Calculated properties

Within r2SCAN meta-GGA, cubic TiCo₅ (space group F4̄3m, no. 216) ((001) plane strained biaxially by +0.75%) (remark: doubtful) is found to have an electronic density of states near the Fermi level (within about 0.2 eV) of 1.039 states/eV per atom, a spin polarization near EF of -56.90 %, a largest local magnetic moment (spin contribution) of 1.903 μ_B, an orbital moment of the most magnetic element of 0.069 μ_B, an E(ε) − E(0) of 1.073 meV/atom and an avg. in-plane stress (+ = tension) of 1.662 GPa.

SrNiRuGe2 (space group I-4m2) (-1.6% biaxial strain in the (100) plane) was studied in SCAN, where its electronic density of states near the Fermi level (within about 0.2 eV) equals 0.328 states/eV per atom.

Within WC, fcc Ga is found to have an electronic density of states near the Fermi level (within about 0.2 eV) of 0.399 states/eV per atom, a ⟨vF⟩ of 15.86 10⁵ m/s and a structural energy difference relative to the Pa3̄ form of -27.33 meV/atom.

cubic Pb₂CoVO₆ (space group Fm3̄m, no. 225) (cell parameters taken from Pb₂CoNbO₆) was studied in mBEEF, where its electronic density of states near the Fermi level (within about 0.2 eV) equals 0.380 states/eV per atom, its spin polarization near EF equals -97.28 % and its largest local magnetic moment (spin contribution) equals 2.939 μ_B.